compound	symmetry	case	lab value	theory	remark	result
low cristobalite (SiO2)	-	(001) facet, 8.6 Å thick layer	SiO2 (amorphous, fused silica): mean surface energy = 0.3 J/m² (approximate, solid-vapour)	GGA-PBE	doubtful: it includes the strain energy of another functional's geometry	surface energy σ 2.1 J/m²
Cd4HgSe5	Imm2	-	-	r2SCAN meta-GGA	-	density 5.971 g cm⁻³; average nearest-neighbor distance 2.660 Å; cell parameter a 4.352 Å; unit-cell parameter b 21.74 Å; c-axis length 6.144 Å; Se–neighbour distance averaged over the 4 closest atoms 2.663 Å
zinc blende Si0.5Ge0.5(110) surface	-	6.0-Å-thick slab passivated with hydrogen	-	PW91	-	conduction band minimum below the vacuum level 3.0 eV
ThGeSe	I4/mmm	In replacing Ge, site fraction 1/10	-	r2SCAN meta-GGA	-	cell parameter a 4.073 Å; c-axis length 17.70 Å; mean dopant–neighbour distance over the 8 closest atoms 3.057 Å; per-atom volume change ΔV/V0 0.934 %
cubic TiP2O7	Pa-3	As replacing P, site fraction 1/8	-	GGA-PBEsol	doubtful	substitution energy 4.6 eV
Mo	Im-3m	(001) surface, 11.1 Å film	work function = 4.53 eV (bcc, single crystal, (001) face)	GGA-PBE	-	vacuum work function 3.9 eV
ordered Ga0.5Al0.5P	P3m1	-	-	PET-OMat-S (machine-learned potential)	-	E_form -0.5 eV per atom
Mg6HgSn	P4/mmm	neutral Hg monovacancy, pure-element reservoirs, 32-atom supercell	-	PET-OMat-S (machine-learned potential)	-	defect formation energy 1.4 eV